the surface step NiCl2* → NiCl* + Cl* on the Ni termination of δ-Ni2Si(100) (cell axes b < a < c) covered beforehand with 3.8 N(CH3)2 per nm² (1.05 nm² cell) was studied in optB88-vdW//rev-vdW-DF2 (remark: the same calculation in rev-vdW-DF2 missed its lab check on clean surfaces' barriers; the layer rearranges into a higher form than its reference, and a lower one may exist; the surface itself rearranges), where its reverse Ea relative to isolated adsorbed products equals 0.32 eV. Within RPBE//rev-vdW-DF2, the reaction SiH3CH3* → CH3* + SiH3* on Si-terminated CoSi2(111) precovered with 3.6 CO per nm² (1.12 nm² cell) is found to have a reverse Ea relative to isolated adsorbed products of 2.22 eV, a transition-state energy referenced to the vapor-phase reactant of 2.29 eV and a ΔEa,app (covered − clean), with gas-phase reference states of 0.19 eV. the dissociation of adsorbed CH3CH2I into adsorbed CH3CHI and H on Cl-precovered Ir(111) (7.8 Cl atoms per nm²) (1.03 nm² cell) was studied in RPBE//rev-vdW-DF2 (remark: the barrier may be too high, as the path starts above the reactants' lowest state; the layer rearranges into a higher form than its reference, and a lower one may exist; the search may have missed a lower arrangement of the layer), where its reverse Ea relative to isolated adsorbed products equals 0.72 eV, its transition-state energy referenced to the vapor-phase reactant equals 2.91 eV and its ΔEa,app (covered − clean), with gas-phase reference states equals 2.07 eV. N2O* decomposition to NO* and N* on the (110) face of molybdenum carrying 2.3 acetylacetonate groups per square nanometer (1.75 nm² cell, acac: acetylacetonate) was studied in RPBE//rev-vdW-DF2 (remark: the layer has a lower arrangement that the search missed; the barrier may be too high, as the path starts above the reactants' lowest state; the layer rearranges into a higher form than its reference, and a lower one may exist), where its reverse Ea relative to isolated adsorbed products equals 2.46 eV and its transition-state energy referenced to the vapor-phase reactant equals -0.85 eV. Within r2SCAN+rVV10//rev-vdW-DF2, the surface reaction SiH2Cl2* → SiHCl2* + H* on CsCl-type RuSi (110), Ru/Si-terminated, carrying 14.4 Si per nm² beforehand (0.97 nm² cell) (remark: the same calculation in rev-vdW-DF2 missed its lab check on clean surfaces' barriers; the surface itself rearranges) is found to have a reverse Ea relative to isolated adsorbed products of 1.20 eV. Within rev-vdW-DF2, the reaction HI* → H* + I* on Rh(111) precovered with 1.9 (MeCp) per nm² (1.57 nm² cell) (remark: this method missed its lab check on clean surfaces' barriers; the saddle is mainly another motion than the bond's breaking) is found to have a reverse Ea relative to isolated adsorbed products of 2.07 eV. Within RPBE//rev-vdW-DF2, the SiH3CH3* → CH3* + SiH3* step on MnP-type RhSi(011) (setting b < a < c) with Si termination and 12.6 Si atoms nm⁻² of precoverage (1.58 nm² cell) (remark: the search may have missed a lower arrangement of the layer) is found to have a reverse Ea relative to isolated adsorbed products of 2.52 eV and a transition-state energy referenced to the vapor-phase reactant of 1.94 eV. Within rev-vdW-DF2, the conversion of adsorbed HCOOH to adsorbed CHOH plus adsorbed oxygen on Ru(0001) covered beforehand by 1.3 DMBD per nm² (1.59 nm² cell, dmbd: 2,3-dimethylbutadiene) (remark: this method missed its lab check on clean surfaces' barriers; an adsorbed state may be short-lived) is found to have a reverse Ea relative to isolated adsorbed products of 1.28 eV. Within optB88-vdW//rev-vdW-DF2, the elementary reaction SiH2I2* → SiHI2* + H* on the Si-terminated (111) surface of C54-phase TiSi2 at a preadsorbed I coverage of 5.9 nm⁻² (1.36 nm² cell) (remark: the same calculation in rev-vdW-DF2 missed its lab check on clean surfaces' barriers; the surface itself rearranges; the layer rearranges into a higher form than its reference, and a lower one may exist; the layer has a lower arrangement that the search missed; only an estimate, as no saddle converged) is found to have a reverse Ea relative to isolated adsorbed products of 1.30 eV. SiH3CH3(ads) → SiH2CH3(ads) + H(ads) on Me-amd-precovered (3.2 nm⁻²) Co/Si-terminated CoSi(100) (1.56 nm² cell, Me-amd: N,N'-dimethylacetamidinate) was studied in rev-vdW-DF2 (remark: this method missed its lab check on clean surfaces' barriers; the layer rearranges into a lower form than its reference; the layer has a lower arrangement that the search missed), where its reverse Ea relative to isolated adsorbed products equals 0.81 eV. Within r2SCAN+rVV10//rev-vdW-DF2, Ir(C2H4)* → Ir* + C2H4* on the Al/Ir-terminated IrAl(110) surface with 5.9 AlCl nm⁻² preadsorbed (1.02 nm² cell) (remark: the same calculation in rev-vdW-DF2 missed its lab check on clean surfaces' barriers; an adsorbed state may be short-lived; the layer rearranges into a higher form than its reference, and a lower one may exist; only an estimate, as no saddle converged) is found to have a reverse Ea relative to isolated adsorbed products of 1.62 eV. Within r2SCAN+rVV10//rev-vdW-DF2, the reaction Al(N(CH3)2)* → Al* + N(CH3)2* on Al/Rh-terminated RhAl(110) precovered with 4.0 Cl per nm² (1.01 nm² cell) (remark: the same calculation in rev-vdW-DF2 missed its lab check on clean surfaces' barriers; the layer rearranges into a higher form than its reference, and a lower one may exist; an adsorbed state may be short-lived; the barrier may be too high, as the path starts above the reactants' lowest state) is found to have a reverse Ea relative to isolated adsorbed products of 0.32 eV.